Simulation summary

| crystal | symmetry | theory | result | lab value |
|---|---|---|---|---|
| HgFeKAs | P4/nmm, no. 129 | r²SCAN | maximum local magnetic moment 3.02 μ_B; saturation magnetisation μ_0M_s 0.00 T; absolute spin polarisation at the Fermi level 0.0 %; min(E$_{non}$-FM) − E$_{FM}$ -279 meV per magnetic atom | - |
| Ni$_{9}$Mg$_{2}$Y | R$\bar{3}$m, no. 166 | r²SCAN | V/N 13.0 Å³/atom | - |
| Ag2CoF5 | C2/c | r²SCAN | D$_{calc}$ 5.72 g/cm³; signed distance to the hull of all other phases (positive above) -5 meV atom⁻¹; crystal binding energy relative to isolated atoms 3.57 eV atom⁻¹ | - |
| SnBiAsTe | P3m1 | r²SCAN+rVV10 | theoretical energy band gap 0.00 eV | - |
| Os$_{2}$Sr$_{3}$O$_{9}$ | R$\bar{3}$m, no. 166 | GGA-PBE | D(E$_{F}$) 0.39 per eV per atom | - |
| EuGa2 | Imma | r²SCAN | D$_{calc}$ 7.37 g/cm³; signed distance to the hull of all other phases (positive above) 7 meV atom⁻¹; crystal binding energy relative to isolated atoms 3.25 eV atom⁻¹; D(E$_{F}$) 0.50 per eV per atom | - |
| SnThTe | P4/nmm, no. 129 | r²SCAN | total magnetic moment per atom 0.00 μB/atom | - |
| Na3PO4 | Fm-3m | r²SCAN | D$_{calc}$ 2.29 g/cm³; signed distance to the hull of all other phases (positive above) 166 meV atom⁻¹; crystal binding energy relative to isolated atoms 4.45 eV atom⁻¹ | Na3PO4 (P-421c): cohesive energy = 4.6 eV per atom (enthalpy of atomisation at 298.15 K) |
| Co$_{2}$RbO$_{3}$ | Cc, no. 9 | r²SCAN+U+rVV10 | total magnetic moment per atom 0.17 μB/atom | - |
| SnCo$_{3}$O$_{6}$ | R3, no. 146 | r²SCAN+U | total magnetic moment per atom 0.00 μB/atom | - |
| Ag$_{2}$CaGeS$_{4}$ | I222, no. 23 | DD-RSH-CAM with spin-orbit coupling | offset of the lowest direct gap above the band gap calculated with DD-RSH-CAM 0.45 eV | - |
| Pd$_{2}$NpSb$_{2}$ | I4/mmm, no. 139 | GGA-PBE | total magnetic moment per atom 0.00 μB/atom | - |